Computed values

formula & space group & method & density of states within about 0.4 eV of the Fermi level [states/eV per atom] \\
\hline
PtPS & P2$_1$3 & r²SCAN & 0.469 \\